r2SCAN on HSE06 geometries gives the selenium–hydrogen complex (Se_{As}–Hᵢ) in zincblende GaAs (F4̄3m) (charge +1, spin 1/2, about C3v symmetry, nucleus: As with 4 Ga at 2.42 to 2.45 Å, 4.61 Å from the atom with the most spin, mean of 3 alike) (remark: this charge is never the stable one; the isotropic part lacks core polarization; in a test radical the isotropic part was over 25% off the all-electron value) an isotropic ⁷⁵As hyperfine coupling a of 24.5 MHz and an axial ⁷⁵As hyperfine coupling b (A∥ = a + 2b) of 12.9 MHz.